r2SCAN ΔSCF on r2SCAN+rVV10 geometries gives an S atom (in CH3O3S, which has no bond to the surface; bonded to 3 O and C; accepting an H bond from O) of reacted MeSO3H (split into CH3O3S (with no bond to the surface) and H (on O)) on TiN(111) covered by 2/3 ML O + 1/3 ML OH, both on the N sites that continue the bulk lattice (adsorption density 1.08 nm⁻²) (remark: not checked against measurements; an idealized termination; other products may be lower) an initial-state part of the S 2p3/2 shift (relative to S bonded to 3 O and C in gaseous MeSO3H, after adding the adsorbate-free surface's work function) of -1.30 eV.

r2SCAN-D4//ωB97X-D3(BJ) predicts that the electron-induced fragmentation of a free Ru(O$_2$CH)$_3$ molecule into Ru(O$_2$CH)$_2$ + O$_2$CH⁺ + 2e⁻ with the ion in a rearranged structure (remark: not checked against measurements) has a thermodynamic threshold energy at 0 K of 11.12 eV.

transition-state theory on r2SCAN+rVV10 predicts that Mo(C6H6)2 adsorbed on a full inhibitor layer of aniline (bound by aniline → C6H6N* + ½ H2; 2.0 per nm²) on bare W(110) (1.48 nm² cell) (remark: not checked against measurements; a structure isn't fully relaxed; with estimated vibrations) has an Arrhenius activation energy for molecular desorption (250 °C) of 0.81 eV, a log₁₀ of the Arrhenius prefactor for desorption of the intact molecule, in s⁻¹, at 250 °C of 16.4, a log10 of the molecular desorption rate constant in s⁻¹ at 150 °C of 6.8, a log10 of the molecular desorption rate constant in s⁻¹ at 250 °C of 8.6 and a log10 of the molecular desorption rate constant in s⁻¹ at 350 °C of 9.9.

HSE06-D3(BJ)//r2SCAN+rVV10 gives the reaction O-H* + PH3 → O-PH2* + H2 on a-Al$_2$O$_3$ slab with 7.2 surface OH per nm² (simulation cell cross-section 1.11 nm²) (remark: r2SCAN+rVV10 missed its lab check on barriers; includes a surface proton's move; one patch of a glass that a learned potential made; other bonds change too; the slab has a lower form) a surface reaction barrier starting from the adsorbed state of 2.46 eV.

PBEsol (partly with r2SCAN force constants) + T-matrix and Boltzmann transport gives the indium monovacancy (V_In) in InN (indium(III) nitride) (defects of charge -3, no scattering by free electrons or holes, mean over crystal directions) (remark: the same calculation in r2SCAN missed its lab check on dopants that give free carriers; the defect's scattering is probably a little low; the host's gap nearly or wholly closes in this functional; a lower structure may have been missed; this charge state may not be the stable one) a defect density required to reduce the lattice thermal conductivity by 10% at 300 K of 2.1e+18 per cm³ and a defect density required to reduce the lattice thermal conductivity by 50% at 300 K of 2.8e+19 per cm³.

HISS + one-dimensional multiphonon theory with HSE06 coupling gives Re on Zr's site in monoclinic ZrO2 [P21/c] (net spin 1 μB at charge -4 and 0 μB at charge -5) (remark: one charge is never the lowest (negative U); an unsure charge correction; the repulsion is overstated; such values missed their lab check badly, and real capture can be far faster) a σ$_n$ (direct multiphonon, 300 K, q = -4) of 1.2e-21 cm².

r2SCAN+rVV10 gives the reaction HF(g) → HF(surface, split or whole) on 7.6 HF/nm² adsorbed on hydroxylated monoclinic HfO$_2$(001) with an initial bridging-OH coverage of 7.6 nm⁻² (1.05 nm^2 surface supercell) (remark: not checked against measurements; a rebuilt layer, which a real surface needn't reach) a ΔE$_r$ averaged over coverage from 0 to this value of -1.54 eV and an interval-averaged reaction energy (coverage from 5.7/nm² to the current coverage) of -1.31 eV.

r2SCAN+rVV10 predicts that B-doped layered hexagonal Al$_{0.67}$Sc$_{0.33}$N (16.7% of cation sites, layers held flat) (epitaxially strained to the (0001) plane of the wurtzite phase at -3% biaxial strain, single Al$_{24}$Sc$_{16}$B$_8$N$_{48}$ SQS) (remark: not checked against measurements) has a lattice constant a of 3.122 Å and a c of 5.024 Å.

RPBE//PBE0-D3(BJ) gives the gas-phase reaction Al(CH3CH(CH2)CH3)2(dmap) → AlH(CH3CH(CH2)CH3)(dmap) + CH3C(CH2)CH3 (dmap: 1-dimethylamino-2-propoxide) (remark: the same calculation in ωB97M-V missed its lab check on main-group barriers) an enthalpy barrier at 298 K for one step of 158.1 kJ mol⁻¹.

rev-vdW-DF2 with HSE06 band edges gives B on Y's site in YAl3N4 [Cm] (an ordered alloy, with the pure elements as reservoirs) (remark: not checked against measurements) a formation energy ΔE$_f$ with the Fermi level at the center of the bandgap of 0.66 eV and a most stable charge state with the Fermi level at midgap of 0.00 e.

DD-r2SCAN gives Sn on Ga's site next to a vacancy of N in wurtzite GaN [P63mc] (net spin 0 μB at charge +2 and 1 μB at charge +1) (remark: such values missed their lab check) a vertical emission energy for recombination of a conduction band electron with the defect in charge state +2 of 0.31 eV, a vertical optical transition energy for electron ionization at q = +1 of 1.75 eV, a vertical optical emission energy, defect to valence band, charge +1 before capture of 1.94 eV and a Franck-Condon photoionization energy for hole release from charge +2 of 3.38 eV.

LAK on r2SCAN geometries predicts that InGaZnO$_4$ (R3m) doped with hydrogen to 7.7×10²⁰ atoms/cm³ (1.56% of the oxygen sites) (crystal with Ga and Zn in separate layers, periodic array of neutral dopants, site beside 1 Ga and 3 Zn, at the undoped r2SCAN lattice, no spin-orbit coupling) (remark: not checked against measurements) has an E$_F$ relative to the CB edge (undoped host, equal number of excess electrons, jellium countercharge) of 0.973 eV.

HSE06-D3(BJ)//r2SCAN+rVV10 gives the reaction Si2H6(g) → Si2H5* + H* (dissociative adsorption) at the two atoms of one dimer (bare Ge and bare Ge) on clean Si(001)-2×1, with its top three layers of Ge (2.36 nm² cell) (remark: r2SCAN+rVV10 missed its lab check on barriers) a barrier height referenced to the adsorbed state of 0.59 eV, an apparent barrier referenced to separated reactants of -0.15 eV, a reverse barrier of 1.79 eV and an overall reaction barrier, maximum energy rise from any state to a subsequent state of 0.59 eV.

RPBE//r2SCAN+rVV10 gives the reaction N-AlEt2* + NH3 + NH3 → N-AlEt(NH2)* + C2H6 + NH3 (co-reactant's ligand exchange; following N-H* + AlEt3 → N-AlEt2* + C2H6; the grafted Al is bonded to one N and one NH2 of the surface) on AlN(10$\bar{1}$0) with full NH$_2$ coverage of the surface Al sites and full H coverage of the surface N sites (one per site) (periodic surface cell, 0.93 nm²) (remark: r2SCAN+rVV10 missed its lab check on barriers; a higher saddle may lie on the way; a lower path may exist) a barrier height referenced to the adsorbed state of 1.30 eV, an apparent barrier referenced to separated reactants of 1.27 eV and a barrier for the back reaction of the adsorbed products of 2.37 eV.

r2SCAN+rVV10 on rev-vdW-DF2 geometries predicts that an ordered monolayer of the thiol C18H38S (R-SH → RS* + H*, R = octadecyl, H* on a surface anion) on bare wurtzite ZnO(10-10) (packing density 2.98 molecules/nm², 1 per supercell) (remark: not checked against measurements) has an average reaction energy per adsorbate (uncoated surface and gas as reference, negative = favourable) of -3.53 eV.

LAK on r2SCAN geometries gives an O atom (bonded to 3 In; 3.37 Å from the defect) at an O vacancy holding two H (charge +2; as one H on metal and a hydroxyl; the missing O was bonded to 2 In and 1 Ga; nearest metals Ga at 1.9 Å, In at 2.3 Å, In at 2.3 Å, Ga at 3.6 Å and In at 3.7 Å) in amorphous In-Ga oxide (In:Ga = 1:1) (remark: such values missed their lab check; a learned potential made the glass) a nuclear quadrupole coupling constant C_Q of ¹⁷O of 5.04 MHz.

r2SCAN-D4/SMD//B3LYP-D4 with 12 explicit outer waters predicts that the aqueous equilibrium [Cd(H2PO4)(H2O)5]⁺ ⇌ [Cd(HPO4)(H2O)5] + H⁺ (ligand, in any protonation state: phosphate) (remark: the same calculation in ωB97M-V/SMD missed its lab check; the method's mean absolute error on like measurements is 2.6 log units) has a pKa value at 25 °C of 2.7.

r2SCAN gives La-substituted wurtzite Al$_{0.67}$Sc$_{0.33}$N (16.7% cation-site substitution) (biaxially strained (-2%) (0001) film, single Al$_{24}$Sc$_{16}$La$_8$N$_{48}$ SQS, coherent polarization reversal through the layered hexagonal phase) (remark: not checked against measurements) a barrier height for polarization switching of 338.4 meV per formula unit, a relative energy of the reversed state (initial state = 0, dopants not redistributed) of 0.1 meV per formula unit and a P$_{sp}$ (half the switching charge along c) of 106.7 μC/cm².

HSE06 predicts that Ru-for-S substitution in a freestanding 2H-phase MoS$_2$ monolayer (remark: such sites, shapes and spins missed their lab check) has a total spin moment, charge state +1 of 3 μB, a d(Ru–Mo) to the nearest neighbour at q = +1 of 2.66 Å, a Bader charge on Ru (q = +1) of 0.32 e, a total spin moment, charge state 0 of 2 μB, a d(Ru–Mo) to the nearest neighbour at q = 0 of 2.65 Å and a Bader charge on Ru (q = 0) of 0.13 e.

r2SCAN gives an O vacancy holding one H in amorphous Ga-Zn oxide (Ga:Zn = 5:1) (charge -1, with H bonded to Ga at 1.54 Å, and 2.33 Å from the nearest O) (remark: a learned potential made the glass; this method's wavenumbers just missed their lab check) a highest harmonic wavenumber of H of 2051 1/cm and a Bader atomic charge of H of -0.42 e.

r2SCAN-D4//ωB97X-D3(BJ) predicts that the gas-phase dissociative ionization e⁻ + GaMe(OH2) → Ga(OH2)⁺ + CH3 + 2 e⁻ (remark: not checked against measurements) has a thermodynamic threshold energy at 0 K of 7.76 eV.

PBE0-D3(BJ)/SMD//B3LYP-D4 predicts that aqueous Si-O scission with OH⁻ as the etching species (SiF$_3$-OSi(OSiH$_3$)$_3$ cluster for SiO$_2$) (microsolvated by 3 extra waters, 1 mol/L etchant, associative route) (remark: this method missed its lab check) has a complexation free energy at 25 °C (reactant complex minus separated reactants) of 33.5 kJ mol⁻¹, a Gibbs energy change from the separated reactants to the first intermediate (adduct) at 25 °C of -78.4 kJ mol⁻¹, a ΔG of TS2 vs. separated reactants (Si–O formation, 25 °C) of -45.5 kJ mol⁻¹, a relative Gibbs energy of the adduct INT2 (25 °C, separated reactants as zero) of -51.7 kJ mol⁻¹, a Gibbs energy ΔG at 25 °C of the third TS referenced to the separated reactants (Si–O bond rupture accompanied by 3 hydrogen transfers) of -9.7 kJ mol⁻¹ and a product-complex free energy at 25 °C, referenced to the free reactants of -64.5 kJ mol⁻¹.

PBEsol ΔSCF on r2SCAN+rVV10 geometries predicts that a Zn atom (in CH3Zn; bonded to C, and to 2 O of the surface) of reacted ZnMe2 (split into CH3Zn (on O) and CH3 (on In)) on bare amorphous InGaZnO4 (coverage 0.86 per nm²) (remark: its lab check passed, but had no case like this; one small patch, and a learned potential made the glass; its calibration, in a metal, may not carry over; other products may be lower) has a Zn 2p3/2 binding energy (referenced to the vacuum level of the adsorbate-free surface, calibrated to one measured line) of 1027.21 eV.

r2SCAN+rVV10 + transition-state theory with a kT/h prefactor predicts that V_N near the h-BN/1L-MoS$_2$ interface (1.8 Å into the h-BN from interface 1, total charge +2, reaction: H in the N vacancy → the vacancy + H on a nearby anion) (remark: one path at one site in one model; more than one step, with one saddle converged; not checked against measurements) has a log10 of the ZPE-corrected forward rate constant in s⁻¹ at 125 °C of -3.5, a log10 of the ZPE-corrected forward rate constant in s⁻¹ at 400 °C of 3.4, a log10 of the backward rate constant in s⁻¹, including ZPE correction, at 125 °C of 6.8 and a log10 of the backward rate constant in s⁻¹, including ZPE correction, at 400 °C of 9.5.

r2SCAN-D4//ωB97X-D3(BJ) predicts that the gas-phase dissociative electron attachment e⁻ + NEtMe → NEt + CH3⁻ (parent molecule: ethylmethylaminyl radical) (remark: not checked against measurements) has a thermodynamic threshold energy at 0 K of 3.06 eV.

r2SCAN gives an In atom (bonded to 6 O; 3.52 Å from the defect) at an O vacancy holding two H (charge 0; as two H on metals; the missing O was bonded to 3 In; nearest metals In at 2.0 Å, In at 2.1 Å, In at 2.3 Å, In at 2.8 Å and In at 3.3 Å) in amorphous In-Zn oxide (In:Zn = 5:1) (remark: not checked against measurements; a learned potential made the glass; with the core hole its sign may differ) an initial-state In 1s binding energy relative to the average for indium in the defect-free film of 0.04 eV and a change in the atom's initial-state In 1s binding energy on introducing the defect of 0.03 eV.

B2GP-PLYP-D3(BJ)//ωB97X-D3(BJ) predicts that gaseous AsH2(SH) (name: (sulfanyl)arsine) (remark: not checked against measurements) has a vertical IE of 9.63 eV, an adiabatic ionization energy of 9.06 eV, an adiabatic electron affinity EA_ad of 0.28 eV and a vertical photodetachment energy of the anion of 1.38 eV.

PBE0-D3(BJ) predicts that gaseous TiCpI3 has a permanent dipole moment of 4.17 D, a HOMO energy level of -7.05 eV, a calculated HOMO-LUMO energy gap of 3.91 eV, a zero-point vibrational correction of 230.8 kJ mol⁻¹, a S°(298 K) of 446 J/(mol K) and a harmonic wavenumber of the strongest infrared band of 849 1/cm.

rev-vdW-DF2 gives AlH(dmap) adsorbed on Cu(111) (dmap: 1-dimethylamino-2-propoxide) (remark: this method missed its lab check) a ΔE$_f$ (vs. Al(s), CH$_4$(g), H$_2$O(g), NH$_3$(g), H$_2$(g)) of 2.06 eV.

PBEsol gives zb-AlN:La with La on 16.7% of cation sites (stress-free, Al$_{40}$La$_8$N$_{48}$ SQS supercell, one configuration) (remark: not checked against measurements) a ΔE relative to wurtzite of 55.1 meV per formula unit.

optB86b-vdW on r2SCAN geometries predicts that the Sn$_\text{Si}$ defect in orthorhombic TiSi$_2$ (titanium disilicide) [Fddd] (remark: not checked against measurements) has an E$_{sol}$(Sn), μ_Sn = E$_{bulk}$(Sn), μ_Si = E$_{bulk}$(Si) of 1.30 eV.

ωB97X-D3(BJ) gives gaseous Ga(C2H5)2(HCOO) a permanent dipole moment of 0.35 D.